First-principles data

1. CuGaGe [F-43m]: OFR2 density of electronic states g(E) within roughly 0.2 eV on either side of the Fermi level 0.317 states/eV per atom, avg. Fermi velocity v<sub>F</sub> 10.90 10⁵ m/s
2. Cd<sub>2</sub>ZnSSe<sub>2</sub> [P3m1, trigonal]: LDA density of electronic states g(E) within roughly 0.2 eV on either side of the Fermi level 0.281 states/eV per atom
3. In<sub>2</sub>B<sub>2</sub>AsBi<sub>3</sub> [C2, monoclinic]: vdW-DF3-opt2 density of electronic states g(E) within roughly 0.2 eV on either side of the Fermi level 0.051 states/eV per atom
4. Ti3TaC [Pm-3m]: PBEsol density of electronic states g(E) within roughly 0.2 eV on either side of the Fermi level 0.968 states/eV per atom, shear modulus (VRH average) 82.16 GPa, polycrystalline Young's modulus (Hill) 213.8 GPa, elastic stiffness constant C<sub>11</sub> 287.2 GPa, elastic stiffness constant C<sub>12</sub> 125.2 GPa, elastic stiffness constant C<sub>44</sub> 82.94 GPa
5. Ba3PtN [Pm-3m]: r2SCAN density of electronic states g(E) within roughly 0.2 eV on either side of the Fermi level 0.502 states/eV per atom, intraband plasma frequency ω<sub>p</sub> (isotropic average) 3.037 eV, direction-averaged ρλ 26.32 10⁻¹⁶ Ω m²
6. intermetallic HfAu<sub>5</sub> [P-62m, hexagonal]: HSE06 density of electronic states g(E) within roughly 0.2 eV on either side of the Fermi level 0.440 states/eV per atom
7. intermetallic AuCd<sub>2</sub>Ga [R3m, rhombohedral], on the lattice of AuIn2Ga: r2SCAN density of electronic states g(E) within roughly 0.2 eV on either side of the Fermi level 0.375 states/eV per atom, avg. Fermi velocity v<sub>F</sub> 10.13 10⁵ m/s, intraband plasma frequency ω<sub>p</sub> (isotropic average) 7.113 eV, basal-plane Drude plasma energy ħω_p 7.047 eV, unscreened plasma frequency along c 7.243 eV, direction-averaged ρλ 11.13 10⁻¹⁶ Ω m²
8. intermetallic ZrAg<sub>2</sub>In [P4mm, tetragonal]: PBEsol density of electronic states g(E) within roughly 0.2 eV on either side of the Fermi level 0.619 states/eV per atom, avg. Fermi velocity v<sub>F</sub> 4.449 10⁵ m/s, shear modulus (VRH average) 28.81 GPa, polycrystalline Young's modulus (Hill) 79.45 GPa, elastic stiffness constant C<sub>11</sub> 126.6 GPa, elastic stiffness constant C<sub>12</sub> 95.88 GPa
9. intermetallic NiAgBi<sub>4</sub> [P4/mmm, tetragonal]: r2SCAN density of electronic states g(E) within roughly 0.2 eV on either side of the Fermi level 0.390 states/eV per atom
10. WGeSi [C2/m, monoclinic]: OFR2 density of electronic states g(E) within roughly 0.2 eV on either side of the Fermi level 0.136 states/eV per atom
11. intermetallic TaRe<sub>3</sub> [P2/m, monoclinic]: PBEsol density of electronic states g(E) within roughly 0.2 eV on either side of the Fermi level 0.873 states/eV per atom, avg. Fermi velocity v<sub>F</sub> 5.138 10⁵ m/s, shear modulus (VRH average) 127.7 GPa, polycrystalline Young's modulus (Hill) 340.1 GPa, intraband plasma frequency ω<sub>p</sub> (isotropic average) 7.575 eV, direction-averaged ρλ 5.707 10⁻¹⁶ Ω m²
12. intermetallic LuRhPtAu [Pmmm, orthorhombic], on the lattice of ScRhPtAu: SCAN density of electronic states g(E) within roughly 0.2 eV on either side of the Fermi level 0.700 states/eV per atom, avg. Fermi velocity v<sub>F</sub> 3.659 10⁵ m/s
13. intermetallic Sr<sub>2</sub>AuCu [R3m, rhombohedral]: vdW-DF3-opt1 density of electronic states g(E) within roughly 0.2 eV on either side of the Fermi level 0.571 states/eV per atom
14. Al [P6/mmm]: r2SCAN+SOC density of electronic states g(E) within roughly 0.2 eV on either side of the Fermi level 0.396 states/eV per atom, avg. Fermi velocity v<sub>F</sub> 14.47 10⁵ m/s
15. calcium indium fluoride (CaInF<sub>6</sub>) [Fm-3m, cubic]: r2SCAN density of electronic states g(E) within roughly 0.2 eV on either side of the Fermi level 1.757 states/eV per atom
16. tantalum titanium germanide (TaTiGe) [I4/mmm, tetragonal]: PBEsol density of electronic states g(E) within roughly 0.2 eV on either side of the Fermi level 0.577 states/eV per atom, shear modulus (VRH average) 76.87 GPa, polycrystalline Young's modulus (Hill) 201.7 GPa, elastic stiffness constant C<sub>11</sub> 238.2 GPa, elastic stiffness constant C<sub>12</sub> 161.6 GPa, elastic stiffness constant C<sub>13</sub> 122.0 GPa